monoclinic hafnium oxide, oxygen-site nitrogen neighboring hafnium-site silicon (NO–SiHf), charge 0, spin 1/2, on the O site with 4 Hf at a mean 2.20 Å, about C1 symmetry, nucleus: Hf with 6 O at 2.01 to 2.30 Å and 1 N at 2.38 Å, 2.38 Å from the atom with the most spin by PBEsol on HSE06 geometries (remark: this charge is never the stable one; the isotropic part lacks core polarization) → isotropic ¹⁷⁷Hf hyperfine coupling a -0.68 MHz, axial ¹⁷⁷Hf hyperfine coupling b (A∥ = a + 2b) 1.09 MHz